Computed values

[hybrid DFT (HSE06)] barium copper arsenide BaCu4As2 in Cmmm, no. 65, at 10 GPa: D(E) averaged from about 0.2 eV below to about 0.2 eV above E_F = 0.256 states/eV per atom
[rev-vdW-DF2] intermetallic LaRh3Al2 in P6/mmm, no. 191: D(E) averaged from about 0.2 eV below to about 0.2 eV above E_F = 0.522 states/eV per atom, G_VRH = 72.68 GPa, E_VRH = 185.6 GPa, elastic modulus C11 = 234.2 GPa, elastic modulus C12 = 69.55 GPa, elastic modulus C13 = 100.5 GPa
[optB86b-vdW] calcium iridium ruthenium germanide CaIrRuGe2 in I-4m2, no. 119: D(E) averaged from about 0.2 eV below to about 0.2 eV above E_F = 0.505 states/eV per atom
[DFT-PBEsol] LaTi2CoIr in Cmcm: D(E) averaged from about 0.2 eV below to about 0.2 eV above E_F = 0.910 states/eV per atom
[DFT-PBEsol] intermetallic MgScCuSn in F-43m, no. 216 (remark: doubtful): D(E) averaged from about 0.2 eV below to about 0.2 eV above E_F = 0.378 states/eV per atom, average electron speed at the Fermi level = 4.565 10⁵ m/s
[DFT-PBEsol] intermetallic Pt2Al3 in P-3m1, no. 164: D(E) averaged from about 0.2 eV below to about 0.2 eV above E_F = 0.173 states/eV per atom, G_VRH = 82.17 GPa, E_VRH = 211.8 GPa, elastic modulus C11 = 265.6 GPa, elastic modulus C12 = 116.3 GPa, elastic modulus C13 = 107.0 GPa
[hybrid DFT (HSE06)] intermetallic MoRh6Sn in P4/mmm, no. 123, on the lattice of MoRh6Ga: D(E) averaged from about 0.2 eV below to about 0.2 eV above E_F = 0.436 states/eV per atom
[WC] intermetallic TiAuZn in P63/mmc, no. 194: D(E) averaged from about 0.2 eV below to about 0.2 eV above E_F = 0.607 states/eV per atom
[LDA (VWN)] niobium chromium carbide Nb3CrC4 in Pm-3m, no. 221, -2% biaxial strain in the (001) plane: D(E) averaged from about 0.2 eV below to about 0.2 eV above E_F = 0.454 states/eV per atom, spin polarization ratio near the Fermi energy = 17.29 %, highest spin moment of any atom = 1.706 μB
[r2SCAN+SOC] TiZrCN in R3m: D(E) averaged from about 0.2 eV below to about 0.2 eV above E_F = 0.296 states/eV per atom, average electron speed at the Fermi level = 6.771 10⁵ m/s
[hybrid DFT (HSE06)] intermetallic PtAl5 in P-3m1, no. 164, on the lattice of NiAl5: D(E) averaged from about 0.2 eV below to about 0.2 eV above E_F = 0.270 states/eV per atom
[DFT (r2SCAN)] intermetallic BaAgSn3 in I4mm, no. 107: D(E) averaged from about 0.2 eV below to about 0.2 eV above E_F = 0.248 states/eV per atom
[HSE12s] LaAgMgCd4 in P4/mmm: D(E) averaged from about 0.2 eV below to about 0.2 eV above E_F = 0.663 states/eV per atom, G_VRH = 16.74 GPa, E_VRH = 44.82 GPa, elastic modulus C11 = 73.03 GPa, elastic modulus C12 = 24.68 GPa, elastic modulus C13 = 39.23 GPa
[PBEsol+SOC] barium lanthanum manganese oxide BaLaMnO4 in I4mm, no. 107: D(E) averaged from about 0.2 eV below to about 0.2 eV above E_F = 0.161 states/eV per atom, highest spin moment of any atom = 3.574 μB, maximum absolute local orbital moment = 0.014 μB
[DFT-PBEsol] aluminum tungsten oxide AlWO4 in Cmmm, no. 65: D(E) averaged from about 0.2 eV below to about 0.2 eV above E_F = 0.218 states/eV per atom, G_VRH = 143.3 GPa, E_VRH = 361.9 GPa, ν (Hill average) = 0.262, longitudinal sound speed in the polycrystalline material = 7.626 km s⁻¹, S-wave velocity of the polycrystalline material = 4.329 km s⁻¹
[HISS] intermetallic Au5Ag in P-6m2, no. 187: D(E) averaged from about 0.2 eV below to about 0.2 eV above E_F = 0.245 states/eV per atom